Simulation summary

- Sr3Ga2O6 (space group I4/mmm): DFT-r2SCAN high-frequency dielectric constant ε∞ (r2SCAN) 3.79
- Ra5Nb4O15 (space group P-3m1): DFT-r2SCAN high-frequency dielectric constant ε∞ (r2SCAN) 4.61
- Ag2CuPSe4 (space group I-4): DFT-r2SCAN high-frequency dielectric constant ε∞ (r2SCAN) 10.17
- BaSr3Sn4O12 (space group Pm): DFT-r2SCAN high-frequency dielectric constant ε∞ (r2SCAN) 4.07
- Ag2MgSnTe4 (space group I-4): DFT-r2SCAN high-frequency dielectric constant ε∞ (r2SCAN) 9.35
- Al2BiSb (space group I-42d): DFT-r2SCAN high-frequency dielectric constant ε∞ (r2SCAN) 12.01
- Zn2Si2As3P (space group C2): DFT-r2SCAN high-frequency dielectric constant ε∞ (r2SCAN) 10.58
- ordered Hf0.875Zr0.125O2 (space group P1): DFT-r2SCAN high-frequency dielectric constant ε∞ (r2SCAN) 4.74
- triclinic CaGe2O5: DFT-r2SCAN high-frequency dielectric constant ε∞ (r2SCAN) 3.55
- ilmenite-type lithium metaarsenate (space group R-3): DFT-r2SCAN high-frequency dielectric constant ε∞ (r2SCAN) 3.43
- BaGe3O4 (space group P-62c): DFT-r2SCAN high-frequency dielectric constant ε∞ (r2SCAN) 4.76
- Pb2TeSe (space group R-3m): DFT-r2SCAN high-frequency dielectric constant ε∞ (r2SCAN) 19.71
- Al31Si16SbTe16 (space group P2): DFT-r2SCAN high-frequency dielectric constant ε∞ (r2SCAN) 10.47
- CaAg2S2 (space group P-3m1): DFT-r2SCAN high-frequency dielectric constant ε∞ (r2SCAN) 6.46
- wurtsalt ZnZrN2 (space group P3m1): DFT-r2SCAN high-frequency dielectric constant ε∞ (r2SCAN) 7.95
- Ta2W2O11 (space group R-3m): DFT-r2SCAN high-frequency dielectric constant ε∞ (r2SCAN) 4.02
- Sr2Sn (space group Pnma): DFT-r2SCAN high-frequency dielectric constant ε∞ (r2SCAN) 13.38
- alpha-magnesium pyrovanadate (space group P21/c): DFT-r2SCAN high-frequency dielectric constant ε∞ (r2SCAN) 3.57
- Mg3Si4O10(O2) (space group Cc): DFT-r2SCAN high-frequency dielectric constant ε∞ (r2SCAN) 2.39
- Ag3Ge5P6 (space group I-43m): DFT-r2SCAN high-frequency dielectric constant ε∞ (r2SCAN) 15.92
- Al3O3N (space group R-3m): DFT-r2SCAN high-frequency dielectric constant ε∞ (r2SCAN) 3.38
- Er4O4S3 (space group Amm2): DFT-r2SCAN high-frequency dielectric constant ε∞ (r2SCAN) 5.61
- Bi2TiO5 (space group Cmc21): DFT-r2SCAN high-frequency dielectric constant ε∞ (r2SCAN) 5.08
- lanthanum orthoantimonate (LaSbO4) (space group P21/c): DFT-r2SCAN high-frequency dielectric constant ε∞ (r2SCAN) 4.16